PdF₃ in P321, no. 150, substitutional Cu impurity at the Pd site (site 1 of 2), 1 in 9 by DFT (PBEsol) -> substitutional energy -1.10 eV
ScAlN₂ in R3m, no. 160, substitutional S impurity at the N site (next to 4 Sc), 1 in 16 by PET-OMat-S+D3(BJ) (machine-learned potential) -> substitutional energy 1.19 eV
CaInB₂O₆ in R3̄, no. 148, substitutional Ga impurity at the In site, 1 in 4 by DFT (PBEsol) -> substitutional energy -0.30 eV
Ag₃Zn₂Al₆ in R3̄m, no. 166, substitutional Sn impurity at the Al site (next to 9 Al and 3 Zn), 1 in 24 by BEEF-vdW (remark: doubtful: it includes the strain energy of another functional's geometry) -> substitutional energy 0.78 eV
ScRu₂Ga₂ in P4/mbm, no. 127, substitutional Sn impurity at the Ga site, 1 in 12 by MACE-MPA-0 (machine-learned potential) -> substitutional energy 0.82 eV
Pb₃O₄ in Pbam, no. 55, substitutional Pt impurity at the Pb site (site 2 of 2), 1 in 12 by DFT (PBEsol) -> substitutional energy 2.37 eV
K₂PdF₄ in P4/mmm, no. 123, substitutional O impurity at the F site, 1 in 16 by DFT (PBEsol) -> substitutional energy 2.64 eV
Ag₂FeSnS₄ in Fmm2, no. 42, substitutional Al impurity at the Sn site, 1 in 4 by MS1 (remark: doubtful: it includes the strain energy of another functional's geometry) -> substitutional energy -1.70 eV